Calculated properties

Within r2SCAN meta-GGA, the Σ51 (117)[1-10] symmetric tilt grain boundary in rock-salt ZrN is found to have a radius of the largest interstitial hole, to the nearest nucleus of 2.39 Å.
a twin boundary on the (325̄3) plane of WC-structure WC was studied in r2SCAN meta-GGA, where its radius of the largest interstitial hole, to the nearest nucleus equals 2.04 Å.
the Σ33 (225)[1-10] symmetric tilt grain boundary in diamond-cubic Si was studied in r2SCAN meta-GGA, where its radius of the largest interstitial hole, to the nearest nucleus equals 2.68 Å.
Within r2SCAN meta-GGA, the Σ13 (431)[-111] symmetric tilt grain boundary in L12 Al3Sc is found to have a radius of the largest interstitial hole, to the nearest nucleus of 2.39 Å.